Computed values

bixbyite indium(III) oxide, Rh atom occupying an In lattice site, In site with S$_6$ symmetry, neutral charge state | DFT-r2SCAN | off-center displacement of Rh 0.00 Å
amorphous Si$_3$N$_4$ with surface densities of 4.3 NH$_2$ and 4.3 NH per nm², Mo(CO)6 adsorbed on a full inhibitor layer of pivalic acid (bound by tBuCOOH + NH2* → C5H9O2* + NH3; 3.4 per nm²), less one molecule per cell,, lateral cell area: 1.16 nm² | transition-state theory on HSE06-D3(BJ)//r2SCAN+rVV10 (remark: not checked against measurements; one patch of a glass that a learned potential made; the slab has a lower form; with estimated vibrations) | Arrhenius activation energy of molecular desorption at 250 °C 0.55 eV | log10(k$_{des}$/s⁻¹) for molecular desorption at 150 °C 9.9 | log10(k$_{des}$/s⁻¹) for molecular desorption at 250 °C 11.2 | log10(k$_{des}$/s⁻¹) for molecular desorption at 350 °C 12.0
indium phosphide (InP), H interstitial, charge state -1 | r2SCAN + T-matrix (remark: not checked against measurements; the defect's scattering is probably a little low; a weak resonance can come from the cell's size; rough, as an atom is too loosely held to be harmonic) | ν$_{res}$ for phonon scattering 0.36 THz
gas-phase dissociation MoCp(OH) → Mo(OH) + Cp | PBE0-D3(BJ)//ωB97X-D3(BJ) (remark: not checked against measurements) | BDE(0 K) 3.96 eV
gas-phase dissociation Hacac → CH3C(OH)CHCO + CH3, parent molecule: acetylacetone (enol) | B2GP-PLYP-D3(BJ)//ωB97X-D3(BJ) (remark: not checked against measurements) | BDE(0 K) 3.69 eV
H2 adsorbed on Al/Ni-terminated NiAl(110) precovered with 8.5 CH3 per nm², 0.94 nm² cell | rev-vdW-DF2 | net QTAIM charge on the adsorbate 0.00 e | ΔΦ (after minus before adsorption) -0.01 eV | maximum harmonic vibrational wavenumber of the adsorbate 4276 1/cm
Cl_i in a-Ga-Zn-O (Ga:Zn = 1:5), vs. ½Cl$_2$, Fermi level set to the CB edge, relaxed site structure for q = -1: twofold-coordinated chloride, r(Cl–Zn) = 2.33 Å and 2.59 Å | HSE06 (relaxed in HSE06) (remark: a learned potential made the glass; not checked against measurements; one site in one model) | energy required to form the defect in charge state -1 -1.58 eV
sapphire (aluminum oxide), P interstitial | DFT-HSE06 (remark: a lower state may be missing; not converged with the cell's size; the host's gap may be too narrow; this method missed its lab check) | E(+4/+3) - E$_{VBM}$ 2.10 eV | E$_{CBM}$ - E(+4/+3) 6.01 eV | E(+3/+1) - E$_{VBM}$ 4.71 eV | E$_{CBM}$ - E(+3/+1) 3.40 eV | E(+1/-1) - E$_{VBM}$ 5.56 eV | E$_{CBM}$ - E(+1/-1) 2.55 eV
silicon (Si), Cr interstitial | r2SCAN with HSE06 band edges (remark: a lower state may be missing; less sure for a partly filled d or f shell) | E(+1/0) - E$_{VBM}$ 0.93 eV | E$_{CBM}$ - E(+1/0) 0.21 eV; vs expt.: Si (Fd-3m): defect level above the valence band = 0.95 eV (for Cr, donor (0/+), interstitial), defect level below the conduction band = 0.22 eV (for Cr, donor, 0/+, interstitial)
one N atom replacing one O atom in a-Ga$_2$O$_3$, O site originally coordinated by four Ga atoms at 1.86, 1.94, 2.05 and 2.08 Å | DFT-r2SCAN (remark: a learned potential made the glass; not checked against measurements, and a related check on crystals missed; a single hole may be bound too weakly; one site in one model) | E$_{CBM}$ - E(+1/0) 1.04 eV | E$_{CBM}$ - E(0/-1) 1.24 eV | E(+1/0) - E$_{VBM}$ 1.42 eV | E(0/-1) - E$_{VBM}$ 1.22 eV
NH$_2$ adsorbed on freestanding monolayer h-BN, molecularly adsorbed at 0.74 per nm² | r2SCAN+rVV10 | net atoms-in-molecules (Bader) charge on the adsorbate -0.02 e | VL shift upon adsorption -0.01 eV | adsorbate magnetic moment, Hirshfeld spin analysis, magnitude 0.94 μB
SiH$_2$I adsorbed on the Mo(321) surface | rev-vdW-DF2 (remark: this method missed its lab check; some starts fell apart, so it may be short-lived) | formation energy (gas-phase references: SiH$_4$, HI, H$_2$) -2.78 eV
La3TiSb5 (P63/mcm), r2SCAN structure | DFT-HSE06 (remark: without dispersion, so weakly bound layers or chains may lie too far apart) | average carrier speed at the Fermi level 7.39 ×10⁵ m/s
alpha-quartz silica (No. 154), Ge–F defect pair (Ge$_{Si}$–F$_{O}$), charge +1, atom: F with 1 Si at 1.70 Å and 1 Ge at 1.95 Å, part of the defect | PBEsol ΔSCF on r2SCAN geometries (remark: such values missed their lab check, which had only other elements) | F 1s core-level shift with respect to F_O in the +1 charge state -0.78 eV
gallium phosphide (GaP), Zr atom occupying a Ga lattice site | DFT-HSE06 (remark: this method missed its lab check on levels) | ZPL position for hole capture by a center of charge 0 1.30 eV | structural relaxation energy after a defect of charge 0 captures a hole 0.12 eV | peak emission energy E$_{em}$ for hole capture at charge 0 (if radiative) 1.19 eV | emission linewidth at 300 K for hole capture by the 0 charge state 0.18 eV
gas-phase dissociative ionization e⁻ + SnCl2(NMe2)2 → SnCl2(NMe2) + NMe2⁺ + 2 e⁻ | r2SCAN-D4//ωB97X-D3(BJ) (remark: not checked against measurements; a ground state's spin is unsure; the ion is taken intact, though it has a lower isomer) | thermochemical threshold at 0 K 10.33 eV